When N on P's site at the antiphase boundary on (110) in GaP [F-43m] (after sliding sideways from the ideal structure, charge 0, relative to its site in the bulk) is calculated with HSE06 on r2SCAN geometries (VASP) (remark: not checked against measurements; the reference site may not be converged), the site energy (1.0 Å from the fault's middle, beside 1 P and 3 Ga) is 0.253 eV and the site energy (2.9 Å from the fault's middle, beside 4 Ga) is -0.217 eV.
We ran r2SCAN (VASP) on titanium on an aluminum site at a coherent twin boundary (CTB) on (111) in Al [#225] (bulk site taken as the zero of energy) (remark: not checked against measurements; the reference site may not be converged) and found that its site energy (0.0 Å from the fault's middle, in hexagonal stacking) is -0.003 eV, its site energy (2.3 Å from the fault's middle, in cubic stacking) is 0.040 eV, its site energy (4.6 Å from the fault's middle, in cubic stacking) is 0.068 eV and its site energy (6.9 Å from the fault's middle, in cubic stacking) is 0.069 eV.
When interstitial lithium at an intrinsic stacking fault on the (111) plane of Ge [#227] (q = +1, with respect to the lowest-energy site in the bulk) is calculated with PBEsol on rescaled r2SCAN geometries (VASP) (remark: not checked against measurements; the reference site may not be converged), the site energy (1.6 Å from the fault's middle, beside 6 Ge) is -0.119 eV.
We ran PBEsol on rescaled r2SCAN geometries (VASP) on carbon replacing silicon at the intrinsic stacking fault on the (111) plane in CSi [#216] (charge state 0, relative to its bulk site) (remark: not checked against measurements) and found that its site energy (0.3 Å from the fault's middle towards the cation face, in hexagonal stacking) is 0.013 eV, its site energy (2.2 Å from the fault's middle towards the anion face, in hexagonal stacking) is 0.046 eV and its site energy (2.8 Å from the fault's middle towards the cation face, in cubic stacking) is -0.020 eV.
We ran r2SCAN (VASP) on Bi on Si's site at the coherent twin boundary on (111) in Si [Fd-3m] (charge +1, relative to its site in the bulk) (remark: not checked against measurements) and found that its site energy (1.2 Å from the fault's middle, in hexagonal stacking) is -0.074 eV, its site energy (2.0 Å from the fault's middle, in cubic stacking) is -0.001 eV, its site energy (4.3 Å from the fault's middle, in cubic stacking) is 0.007 eV, its site energy (5.1 Å from the fault's middle, in cubic stacking) is -0.002 eV and its site energy (7.5 Å from the fault's middle, in cubic stacking) is 0.000 eV.
When phosphorus on an arsenic site at a coherent twin boundary (CTB) on (111) in AsGa [#216] (rotational twin, 0 charge state, energy at its bulk site set to zero) is calculated with PBEsol on rescaled r2SCAN geometries (VASP) (remark: not checked against measurements), the site energy (1.2 Å from the fault's middle towards the cation face, in hexagonal stacking) is 0.006 eV, the site energy (2.1 Å from the fault's middle towards the anion face, in cubic stacking) is -0.001 eV and the site energy (4.5 Å from the fault's middle towards the cation face, in cubic stacking) is -0.001 eV.